Computed values

With DFT-r2SCAN, we obtain for the (210) surface plane of Ti3VN4 (titanium vanadium nitride) (space group Pm-3m) (terminated by VN (out of TiVN2) over Ti2N2) a workfunction of 3.26 eV.
With r²SCAN+rVV10, we obtain for the (010) surface plane of HfTe5 (hafnium telluride) (space group Cmcm) (terminated by 2 Te over Te) a workfunction of 4.52 eV.
With DFT-r2SCAN, we obtain for the (100) surface plane of Zr2Nb2C3 (zirconium niobium carbide) (space group C2/m) (terminated by C over Zr) a workfunction of 5.56 eV.
Calculations on the (40-1) surface plane of Nb2VSe4 (niobium vanadium selenide) (space group C2/m) (terminated by Se over Nb) with DFT-r2SCAN yield a workfunction of 5.14 eV.